Calculated properties

crystal	symmetry	case	functional	high-frequency dielectric constant ε∞ in the independent-particle approximation
Tl3NbTe4	I-43m	gap: HSE06, wavelength: 589, thickness: 500	r2SCAN+rVV10 with independent particles and HSE06's gap	10.28